Calculated properties

H5InK2 in P4/mmm
functional: RPA@r2SCAN
energy of formation: -0.1 eV/atom

ordered Ba0.5Sr0.5ZnSi in P-6m2
functional: PET-OMAD-S (machine-learned potential)
energy of formation: -0.4 eV/atom

PtSe8Sn2Ti in P2/m
functional: vdW-DF2
energy of formation: -0.5 eV/atom

Pd3Sb2 in Ibam
functional: r2SCAN
energy of formation: -0.4 eV/atom

AlNb4Ta2 in C2/m
functional: PET-OMat-S (machine-learned potential)
energy of formation: 0.0 eV/atom

GaInNiTe4 in I-4
functional: PBEsol
energy of formation: -0.2 eV/atom

Cu3AuS2 in R32
functional: SG4
energy of formation: 0.0 eV/atom

BeMgMn4Se6 in P3m1
functional: SCAN+rVV10
remark: doubtful: it includes the strain energy of another functional's geometry
energy of formation: -0.9 eV/atom

MnSiN2 (manganese silicon nitride) in P6_3/mmc
functional: PBEsol
remark: not the ground state
energy of formation: -0.3 eV/atom

InSr2Te4Y in P2/m
functional: TPSS
remark: doubtful: it includes the strain energy of another functional's geometry
energy of formation: -1.4 eV/atom

AuO2Sb in C2/m
functional: r2SCAN
remark: doubtful: it includes the strain energy of another functional's geometry
energy of formation: -0.8 eV/atom

ordered PbSe0.8Te0.2 in P3m1
functional: SevenNet-l3i5 (machine-learned potential)
energy of formation: -0.4 eV/atom

Al4Hf4Ir4Mn2NiPt in I-42m
functional: HSE06
remark: doubtful: it includes the strain energy of another functional's geometry
energy of formation: -0.8 eV/atom

ordered LiCNSe0.5S0.5 in Pm
functional: PBEsol
energy of formation: -0.3 eV/atom

CO2 (carbon dioxide) in P4_2/mnm, relaxed from P41212
functional: MACE-MPA-0 (machine-learned potential)
remark: doubtful: it includes the strain energy of another functional's geometry
energy of formation: -1.5 eV/atom

Co7Al in Fm-3m
functional: SevenNet-0 (machine-learned potential)
energy of formation: -0.1 eV/atom